ωB97M-V/SMD//B3LYP-D4 gives the attack of OH⁻(aq) that breaks the Zr–O bond of Zr(OH)3-OSi(OH)3 (a cluster representing zirconium silicate) (microsolvated by 3 additional H2O, c(etchant) = 1 mol/L, bond hydrolysis) (remark: this method missed its lab check; includes the metal's uptake of water; the metal may hold too few waters; forms with a further bridge, which can be much lower, were left out) an electronic energy of the reactant complex relative to the separated reactants of -167.4 kJ/mol, an electronic energy of the transition state relative to the separated reactants (Zr-O breaks) of -125.7 kJ/mol and an electronic energy of the product complex relative to the separated reactants of -147.3 kJ/mol. r²SCAN-D4/SMD//B3LYP-D4 predicts that Si–O bond cleavage in Si(OH)F2-OSiH3 (a cluster model of SiO2) by HF2⁻ in aqueous solution (6 extra explicit H2O, [etchant] = 1 M, associative pathway) (remark: this method missed its lab check; in ωB97M-V/SMD it lies below a neighboring minimum, so is no barrier from that side) has a Gibbs energy of the third transition state relative to the separated reactants (H transfer, 25 °C) of -10.3 kJ/mol. PBEsol on r²SCAN+rVV10 geometries gives a shorted LaNiO3(001)/KNbO3(001)/LaNiO3(001) MFM stack (tetragonal P4mm ferroelectric, NiO2 electrode termination) (KO-terminated film of 17 cation planes, cubic perovskite LaNiO3 electrodes coherently strained to the film, sharp interfaces, monodomain) (remark: the same calculation in r2SCAN+rVV10 missed its lab check; sensitive to spin; carriers spilled into the film in r2SCAN+rVV10, so barriers and fields reflect a pinned band edge, not the interface; includes any change in the interface's bonding) a change in the electron barrier on polarization switching (pointing away from the electrode minus toward it) of 0.60 eV. r²SCAN+rVV10 with PBEsol's Born charges and ε∞ predicts that BaSnO3 with the perovskite structure ((111)-oriented film under -2% biaxial strain, space group R-3m, pseudocubic axes with a ≤ b ≤ c, single domain, 0 K, constant strain) (remark: not checked against measurements) has a lowest principal static permittivity of 16.2, a middle principal static permittivity of 16.3 and a highest principal static permittivity of 18.4.